DFT results

r2SCAN+rVV10 predicts that hexagonal close-packed Ar has an electron density of states mass of 0.55 m_e, an effective density of conduction states at 300 K of 1e+19 per cm³, a distance to the next conduction band of 2.70 eV, a hole mass of 6.9 m_e, a hole density of states mass of 14 m_e and an effective density of valence states at 300 K of 1.3e+21 per cm³.

DFT (r2SCAN) predicts that La10Si3Sb3 [P-62m] has a shear modulus of 28.6 GPa, a Young's modulus of 72.6 GPa, a Poisson ratio of 0.27, a density of 6.00 g/cm³, a hydrostatic bulk modulus of 51.7 GPa and a universal anisotropy index of 0.07.

r2SCAN+rVV10 shifted to the HSE06 gap predicts that KPbYCl6 [P-31c] has a refractive index at 589 nm (across c) of 1.82 and a refractive index at 589 nm (along c) of 1.76.

DFT (r2SCAN) gives Hf3Fe2Ru [P4/mmm] a formation energy of -0.37 eV/atom.

r2SCAN+U gives CrS2IO8 [C2/m] a distance to the next valence band of its spin of 0.11 eV.

DFT (r2SCAN) gives ordered BaGe0.5Si0.5 [Amm2] an absorption of a small sphere in water (400 to 700 nm) of 11 μm²/μm³ and an absorption of a small sphere in water (700 to 1350 nm) of 5.1 μm²/μm³.

r2SCAN with spin–orbit coupling predicts that Bi3ZrNbO9 [P21] has a valence spin splitting of 2 meV, a conduction spin splitting of 170 meV and a conduction spin splitting coefficient α of 0.89 eV Å.

DFT (r2SCAN) gives the barium rhenium oxide Ba2ReO5 [Pnma] a hole mass (along b) of 0.85 m_e and a hole mass (along a) of 5.6 m_e.

r2SCAN+rVV10 shifted to the HSE06 gap gives C22H18Br2N2O8 [C2/m] a refractive index at long wavelengths of 1.79, an electronic permittivity of 3.21, a refractive index at 589 nm of 1.84, a birefringence at long wavelengths of 0.439, a birefringence at 589 nm of 0.494 and a Abbe number of 21.

DFT (r2SCAN) predicts that RhSbO4 [Imma] has a volume of 13.7 Å³/atom.

DFT (r2SCAN) gives ordered Cs0.5K1.5ZnH4 [P-3m1] a hole mass (in the ab plane) of 3.6 m_e and a hole mass (along c) of 4.0 m_e.

DFT (r2SCAN) gives MgSn2 intermetallic [R-3m] a states at the Fermi level per eV per atom of its element (Sn 5s) of 0.068 and a states at the Fermi level per eV per atom of its element (Sn 5p) of 0.28.

r2SCAN+rVV10 gives the potassium strontium antimonide KSrSb [P4/nmm] an electron density of states mass of 0.34 m_e, an effective density of conduction states at 300 K of 5e+18 per cm³, a distance to the next conduction band of 0.00 eV, a hole mass of 4.8 m_e, a hole density of states mass of 10 m_e and an effective density of valence states at 300 K of 8.5e+20 per cm³.

DFT (r2SCAN) gives the bismuth tungsten oxide Bi2WO6 [Aea2] a mean Bader basin volume (Bi) of 18.6 Å³, a mean Bader basin volume (W) of 9.0 Å³ and a mean Bader basin volume (O) of 13.2 Å³.

DFT (r2SCAN) gives the copper indium tin sulfide CuIn4SnS8 [R3m] a calculated band gap of 0.00 eV.

DFT (r2SCAN) gives the zirconium silver nitride Zr2AgN [Cmcm] (remark: metallic, and in good metals electrons carry most of the heat) a bulk over shear modulus of 2.11, a longitudinal sound speed of 5.52 km/s, a transverse sound speed of 2.97 km/s, a mean sound speed of 3.32 km/s, a Debye temperature of 390 K and a minimum lattice thermal conductivity of 0.99 W/(m K).

DFT (r2SCAN) predicts that Y3Ir2PdAl3 intermetallic [P-62m] has a shear modulus of 38.4 GPa, a Young's modulus of 104 GPa, a Poisson ratio of 0.35, a density of 8.03 g/cm³, a hydrostatic bulk modulus of 119 GPa and a universal anisotropy index of 0.87.

r2SCAN+rVV10 gives the barium lanthanum yttrium telluride Ba3La2YTe6 [C2/m] an electrons per atom (filled shells, Ba 5p) of 6.0, a band centre from the Fermi level (filled shells, Ba 5p) of -14.68 eV, an electrons per atom (filled shells, La 5d) of 2.2, an electrons per atom (filled shells, La 4f) of 0.2, a band centre from the Fermi level (filled shells, La 4f) of -2.51 eV and an electrons per atom (filled shells, Y 4d) of 2.0.

r2SCAN+rVV10 gives MgCd2ZnTe4 [I-4] a shear modulus of 15.6 GPa, a Young's modulus of 41.7 GPa, a Poisson ratio of 0.34, a density of 5.26 g/cm³, a hydrostatic bulk modulus of 43.6 GPa and a universal anisotropy index of 0.86.

r2SCAN+rVV10 gives the 119Sn Mössbauer spectrum of Ca2Pb3SnTe6 [C2/m] an isomer shift against CaSnO3 or SnO2 (Sn) of 3.61 mm/s, a quadrupole splitting (Sn) of -0.08 mm/s, a field gradient Vzz (Sn) of 0.94 ×10²¹ V/m² and a field gradient's asymmetry (Sn) of 0.21.

DFT (r2SCAN) predicts that ZrV2Se4 [Cm] has a bulk over shear modulus of 1.54, a longitudinal sound speed of 4.60 km/s, a transverse sound speed of 2.71 km/s, a mean sound speed of 3.00 km/s, a Debye temperature of 323 K and a minimum lattice thermal conductivity of 0.73 W/(m K).

r2SCAN+rVV10 gives the 121Sb Mössbauer resonance in Ba3Pd6Sb2As [P-3m1] an isomer shift against InSb (Sb) of 0.77 mm/s, a quadrupole coupling (Sb) of 5.28 mm/s, a field gradient Vzz (Sb) of -12.0 ×10²¹ V/m² and a field gradient's asymmetry (Sb) of 0.00.

r2SCAN with spin–orbit coupling predicts that Sn3TeSeS [P21/m] has a valence spin splitting of 0.00 meV, a valence spin splitting coefficient α of 0.00 eV Å, a conduction spin splitting of 0.00 meV and a conduction spin splitting coefficient α of 0.00 eV Å.

DFT (r2SCAN) predicts that the cesium silver calcium fluoride CsAg2Ca2F7 [I4/mmm] has a nearest neighbours (Ca–F) of 2.21 Å, a nearest neighbours (Ag–F) of 2.35 Å and a nearest neighbours (Cs–F) of 3.24 Å.

DFT (r2SCAN) gives Sc4MgHf intermetallic [P4/mmm] a formation energy of 0.04 eV/atom.

DFT (r2SCAN) predicts that Pd3CuAl intermetallic [Cmcm] has a field gradient Vzz (Cu) of -1.01 ×10²¹ V/m², a field gradient's asymmetry (Cu) of 0.08, a quadrupole coupling size (Cu) of 5.35 MHz, a highest NQR line (Cu) of 2.68 MHz, a field gradient Vzz (Al) of -0.26 ×10²¹ V/m² and a field gradient's asymmetry (Al) of 0.17.

DFT (r2SCAN) predicts that Mg2Au3Ga2 intermetallic [C2/m] has a states at the Fermi level per eV per atom of its element (Au 5d) of 0.059, a states at the Fermi level per eV per atom of its element (Ga 4s) of 0.089 and a states at the Fermi level per eV per atom of its element (Ga 4p) of 0.38.

hybrid DFT (HSE06) gives the cesium copper sulfide CsCu3S2 [P-3m1] a calculated least direct gap of 2.86 eV and a calculated band gap with spin-orbit coupling of 2.59 eV.

DFT (r2SCAN) gives LuCu6O8 [Fm-3m] a Curie Weiss temperature of -140 K.

DFT (r2SCAN) predicts that NbMn4Ga intermetallic [F-43m] has a plasma frequency of 2.48 eV, a rms Fermi velocity of 1.99 ×10⁵ m/s and a resistivity times mean free path of 17.4 ×10⁻¹⁶ Ω m².

r2SCAN shifted to the HSE06 gap predicts that K3NpO4(O2)2 [P21/c] has a calculated onset above band gap of 0.04 eV, an onset of direct absorption at 10 per μm of 2.76 eV, a direct absorption at 589 nm of 0.00 per μm and an efficiency of an ideal solar cell 0.5 μm thick by direct absorption of 10.2 %.

DFT (r2SCAN) gives Sc2RuGa intermetallic [P4/mmm] a states at the Fermi level of 0.38 per eV per atom.